Task: estimate the rev-vdW-DF2//r²SCAN+rVV10 result for O adsorbed at 4.4 per nm² on H-terminated Ge(110) (one H on each top Ge) (in-plane supercell area: 1.36 nm2) (remark: r2SCAN+rVV10 missed its lab check on level shifts).
Answer: shift of the vacuum level from the unmodified surface (against the potential deep in the slab) 0.79 eV

Task: estimate the r²SCAN+rVV10 result for 4H-polytype SiC(000-1) with a single H on each top C atom, after it has adsorbed 1.0 HF per nm² (in-plane supercell area: 0.98 nm2) (remark: a rebuilt layer, which a real surface needn't reach; on the hexagonally stacked one of this polytype's two terraces; this method missed its lab check on level shifts).
Answer: shift of the vacuum level from the unmodified surface (against the potential deep in the slab) 0.52 eV

Task: estimate the rev-vdW-DF2//r²SCAN+rVV10 result for HBr-adsorbed β-Si3N4(10-10) (6.8 molecules/nm², initially bare) (in-plane supercell area: 1.32 nm2) (remark: a rebuilt layer, which a real surface needn't reach).
Answer: shift of the vacuum level from the unmodified surface (against the potential deep in the slab) -0.50 eV

Task: estimate the rev-vdW-DF2//r²SCAN+rVV10 result for a rearranged form of bare monoclinic ZrO2(001), after replacing 11.2 O per nm² by S (in-plane supercell area: 1.07 nm2) (remark: a rebuilt layer, which a real surface needn't reach).
Answer: shift of the vacuum level from the unmodified surface (against the potential deep in the slab) 0.39 eV

Q: What does RPBE//r²SCAN+rVV10 give for diamond(111), with one H on each top C atom, after replacing 1.1 H per nm² by F (in-plane supercell area: 0.88 nm2) (remark: r2SCAN+rVV10 missed its lab check on level shifts)?
A: The shift of the vacuum level from the unmodified surface (against the potential deep in the slab) is 0.31 eV.

Q: What does rev-vdW-DF2//r²SCAN+rVV10 give for initially bare AlN(10-10), after adsorbing 2.2 Cl per nm² (0.93 nm² cell)?
A: The shift of the vacuum level from the unmodified surface (against the potential deep in the slab) is 1.08 eV.

Task: estimate the rev-vdW-DF2//r²SCAN+rVV10 result for the clean GaAs(110) surface after uptake of 8.9 H atoms/nm² (in-plane supercell area: 1.35 nm2) (remark: r2SCAN+rVV10 missed its lab check on level shifts).
Answer: shift of the vacuum level from the unmodified surface (against the potential deep in the slab) -0.15 eV

Task: estimate the RPBE//r²SCAN+rVV10 result for tetragonal SrTiO3(001) with SrO termination, initially bare, after exchange of 7.4 O/nm², each for 2 Cl (in-plane supercell area: 1.21 nm2) (remark: a rebuilt layer, which a real surface needn't reach).
Answer: shift of the vacuum level from the unmodified surface (against the potential deep in the slab) 4.18 eV

Task: estimate the HSE06//r²SCAN+rVV10 result for the clean In0.5Ga0.5As(110) surface after uptake of 2.7 Cl atoms/nm² (in-plane supercell area: 1.46 nm2) (remark: a rebuilt layer, which a real surface needn't reach; r2SCAN+rVV10 missed its lab check on level shifts; the alloy is an ordered stand-in).
Answer: shift of the vacuum level from the unmodified surface (against the potential deep in the slab) 0.99 eV

Task: estimate the r²SCAN+rVV10 result for GaN(0001) with 75% of the surface Ga atoms terminated by NH2 and 25% by NH3, after replacement of 1.0 NH2/nm² with Cl (in-plane supercell area: 1.05 nm2) (remark: the polar slab has an unscreened field).
Answer: shift of the vacuum level from the unmodified surface (against the potential deep in the slab) 0.31 eV